{"compound": "V2Ru3Si2", "space_group": "R3m", "method": "DFT-r2SCAN", "interband contribution to ε2 at 0.5 eV": 0.04, "interband contribution to ε2 at 0.75 eV": 2.9, "interband contribution to ε2 at 1 eV": 6.0, "interband contribution to ε2 at 1.25 eV": 20, "interband contribution to ε2 at 1.5 eV": 28, "interband contribution to ε2 at 2 eV": 39}
{"compound": "Pd-Cu-Au compound Pd4Cu5Au2", "space_group": "C2/m, #12", "method": "DFT-r2SCAN", "interband contribution to ε2 at 3 eV": 10, "interband contribution to ε2 at 5 eV": 5.4}